tetragonal Ca2Mg3La [P4/mmm], (110) surface, d_slab = 11.0 Å / r2SCAN / near-Fermi-level density of states (DOS, window half-width ≈ 0.2 eV): 0.998 states/eV per atom
triclinic Al2Te2ClI [P1] / HSE06+D3 / calculated energy band gap: 2.68 eV
triclinic Pb2Cd6Se5Te3 [P1], Cd_Te^0 center (site 3 of 3), 32-atom supercell, elemental reference states / GAM (remark: doubtful: it includes the strain energy of another functional's geometry) / E_f: 2.17 eV
monoclinic Si3Ge2Sn [Cm], (010) surface, 6.0 Å film with H-terminated surfaces / sX-LDA / calculated energy band gap: 1.64 eV
monoclinic MgGaAs [C2], (100) surface, d_slab = 14.8 Å / r2SCAN+rVV10 / EA: 4.28 eV
cubic Ba4O3 [P-43m] / GW (G0W0 from r2SCAN) / calculated widest band gap in the vicinity of the Fermi level: 0.901 eV / calculated HOMO-LUMO energy gap ΔE_HL: 0.283 eV
orthorhombic FeIr3Zn2 [Cmmm], (010) surface, d_slab = 6.3 Å / PBEsol / net spin moment: 0.62 μ_B/atom
monoclinic Ag4Zn [C2/m], Cu_Zn center, 1/7 substitution / r2SCAN / near-Fermi-level density of states (DOS, window half-width ≈ 0.4 eV): 0.255 states/eV per atom
K3YCl6 [R-3], neutral Cl interstitial, 30-atom cell / PBEsol0 / calculated widest band gap in the vicinity of the Fermi level: 4.260 eV / calculated HOMO-LUMO energy gap ΔE_HL: 2.696 eV / net μ_spin per cell: 1 μB / max. atomic spin moment m_s: 0.443 μB
monoclinic ordered Hf0.5Ti0.5O2 [P21], V_Hf^0 center, 24-atom supercell / r2SCAN / avg. 1NN radial relaxation around the defect (+ outward, − inward): 0.298 Å / maximum atomic displacement in the host lattice: 1.029 Å
C14 Laves phase TaCo2, Ga_Co center (site 2 of 2), dopant: Ga, 12.5% / r2SCAN / a-axis length: 4.807 Å / unit-cell parameter c: 7.853 Å / mean dopant-site bond length (CN = 6): 2.433 Å / volumetric strain based on volume per atom: 2.540 %
tetragonal Ni5Pt3Si4 [I-42m] / optB88-vdW / ΔH_f: -0.49 eV per atom
Hf4Co7Ge6 [Im-3m], W substituting for Hf, 1 in 8 / PBEsol / ΔE_sub: 2.78 eV
LaPd2F8 [C2/m], Rh substituting for Pd, 1 in 6 / HSE06 (remark: doubtful: the cells may be in different spin or electronic states, so their differences needn't come from the stated change) / ΔE_sub: -2.40 eV
monoclinic Ge3Te4 [C2/m] / PBEsol / θ_D from elastic constants: 189.0 K
rhombohedral CaMg3C4O12 [R32], P_O center (site 2 of 3), 1/24 substitution / PBEsol+D3(BJ) / net μ_spin per cell: 1 μB / max. atomic spin moment m_s: 0.722 μB
MoWS2Te2 [P-6m2], neutral S-on-Te antisite, 24-atom cell / HSE06 / calculated HOMO-LUMO energy gap ΔE_HL: 0.143 eV
orthorhombic TlO4Cl / LDA (remark: doubtful: it includes the strain energy of another functional's geometry) / ΔH_f: -0.44 eV per atom; vs measured: formation enthalpy = -138 kJ/mol (orthorhombic, 298 K)
trigonal Sr2PtIn6 [P-3m1], (0001) surface, d_slab = 12.6 Å / HISS+SOC / E_vac − E_F: 4.22 eV
tetragonal Ga2GeS [I-42d] / PBEsol / softest optical mode frequency at q = 0 (negative if unstable): 69.77 cm⁻¹
rhombohedral ZnPS3 [R-3], freestanding sheet, 4-layer stack / r2SCAN+rVV10 / EA: 3.72 eV
orthorhombic Cd2SnO4 [Pbam], (110) surface, d_slab = 9.7 Å / r2SCAN / ionisation energy: 5.16 eV
orthorhombic MoNi2Si3 [Pmc21], vanadium-for-Mo substitution, 1/4 substitution / HSE06 / ΔE_sub: 0.08 eV
trigonal Y3Pt2AuZn3 [P31m], Mn_Pt center, 1/6 substitution / r2SCAN / near-Fermi-level density of states (DOS, window half-width ≈ 0.4 eV): 0.640 states/eV per atom / spin polarisation of the electronic states near the Fermi level: -2.71 % / net μ_spin per cell: 3.067 μB / max. atomic spin moment m_s: 3.943 μB